Calculated properties

Formula & Symmetry & Case & Method & Remark & Result & experiment \\
\hline
cubic Y$_{4}$ON$_{3}$ & Pm$\bar{3}$m & - & r2SCAN & - & volumetric mass density 5.97 g/cm3; formation energy ΔE$_{cp}$ relative to the most competing phases 14 meV per atom; cohesive energy per atom 6.51 eV per atom; total DOS at the Fermi energy 0.15 per eV per atom & - \\
rhombohedral Mg$_{2}$RuBr$_{6}$ & R$\bar{3}$ & - & the study of doping limits (r2SCAN+rVV10, against HSE06's band edges) & - & VBM-referenced Fermi energy at the hole-doping limit -0.80 eV; n-type doping limit (E$_{CBM}$ − E$_{F}$) 2.38 eV & - \\
BaCdTe2 & Pnma & - & r2SCAN & - & net magnetic moment μ 0.0 μ_B/atom & - \\
hexagonal BaPd$_{5}$ & P6/mmm & (10$\bar{1}$0) surface plane & r2SCAN & - & surface energy per unit area 1.3 J m-2 & - \\
orthorhombic AlP & Pbca & (001) surface plane, against: water & HSE06, as a correction to r2SCAN+rVV10 & about 0.3 eV less on a face of like energy & HSE06-calculated ionization energy (IE) 6.32 eV; depth of the HSE06 conduction band minimum below the vacuum level 3.59 eV & - \\
Rb8Ce2GdTaS12 & C2 & (11-3) surface & r2SCAN+rVV10 & may be polar & surface energy per unit area 0.4 J m-2 & - \\
hexagonal Ti$_{4}$Nb$_{2}$SnB$_{10}$S$_{2}$ & P$\bar{6}$m2 & - & r2SCAN & - & surface energy γ of the lowest-energy face in its most stable termination 0.47 J m-2; work function of the most stable termination of the lowest-energy surface 5.59 eV & - \\
monoclinic K$_{3}$Sc$_{4}$Te$_{8}$ & C2/m & - & r2SCAN+rVV10 & - & formation energy ΔE$_{cp}$ relative to the most competing phases 40 meV per atom; total DOS at the Fermi energy 0.20 per eV per atom & - \\
tetragonal NaMn$_{5}$Al$_{4}$Si$_{5}$O$_{20}$(AsO$_{4}$) & I$\bar{4}$c2 & - & r2SCAN+U & - & formation energy ΔE$_{cp}$ relative to the most competing phases 6 meV per atom & - \\
chalcopyrite ZnSnP$_{2}$ & - & - & a fit to the RPA's screening (on r2SCAN's bands) & - & screening wavenumber 1.22 Å⁻¹ & - \\
Mg2InVN4 & I-42m & (102) surface & r2SCAN+rVV10 & - & ionization potential (IP) 4.4 eV & - \\
triclinic CuCrO$_{4}$ & P$\bar{1}$ & (001) surface plane & r2SCAN+U+rVV10 & may be polar & surface energy per unit area 1.2 J m-2 & - \\
Co7Si18 & R-3m & - & r2SCAN & - & volume 14 A^3/atom & - \\
Bi2Ti4O11 & C2/c & (11-1) surface & r2SCAN & perhaps lowered by a distortion & surface energy per unit area 0.7 J m-2 & - \\
Cd2SnGeN4 & I-4 & - & r2SCAN & - & G 60 GPa; modulus of elasticity 159 GPa & - \\
hexagonal LiTiAs & P6$_{3}$/mmc & - & r2SCAN & - & theoretical band-gap energy 0.0 eV & - \\
V2O5 & P21/c & - & r2SCAN+U & - & incompressibility 33 GPa & V2O5 (Pmmn): bulk modulus = 50 GPa \\
trigonal ScGa$_{3}$Al$_{2}$ & P$\bar{3}$m1 & - & r2SCAN & - & incompressibility 81 GPa & - \\
Zr3Pt4 & R-3 & (14-50) surface & r2SCAN & - & surface energy per unit area 1.6 J m-2 & - \\
MnP-type NiGe & - & (001) surface plane, spin-restricted & r2SCAN & - & vacuum work function 4.5 eV & - \\
orthorhombic InGa$_{3}$Sb$_{3}$As & Pmn2$_{1}$ & - & HSE06 & - & volume 29 A^3/atom & - \\
tetragonal ordered Hf$_{0.4}$Zr$_{0.6}$Ge & I4/mmm & - & r2SCAN & - & volume 20 A^3/atom & - \\
Hf5Ge4 & Pnma & (121) surface & r2SCAN & - & vacuum work function 4.2 eV & - \\
tetragonal Fe$_{2}$PtAl$_{2}$ & I4/mmm & - & r2SCAN & - & volumetric mass density 9.14 g/cm3; cohesive energy per atom 4.99 eV per atom; total DOS at the Fermi energy 0.489 per eV per atom & - \\
orthorhombic Cs$_{2}$NdScTe$_{4}$ & Pmma & - & r2SCAN & - & incompressibility 29 GPa & - \\
trigonal Li$_{2}$Sr$_{2}$Mg$_{2}$SiTe$_{3}$ & P$\bar{3}$m1 & - & r2SCAN & - & theoretical minimum direct band gap 1.72 eV & - \\
orthorhombic Sc$_{4}$AsTe$_{3}$ & Cmmm & - & r2SCAN+rVV10 & - & G 43 GPa; modulus of elasticity 107 GPa & - \\
orthorhombic KGd$_{3}$O$_{2}$NBr$_{3}$ & Fmmm & - & r2SCAN+rVV10 & - & volume 24 A^3/atom & - \\
Hf3Se2 & I4/mmm & (001) surface & r2SCAN+rVV10 & - & surface energy per unit area 0.3 J m-2 & - \\
tetragonal CsGaSb2 & P42/mnm, #136 & - & r2SCAN+rVV10 & - & volume 36 A^3/atom & - \\
monoclinic (CO$_{2}$)$_{2}$(SO$_{3}$) & P2$_{1}$ & - & r2SCAN+rVV10 & - & formation energy -1.3 eV per atom & - \\
cubic Ta$_{24}$Os$_{5}$Ir$_{3}$ & Im$\bar{3}$ & - & PBEsol & - & net magnetic moment μ 0.0 μ_B/atom & - \\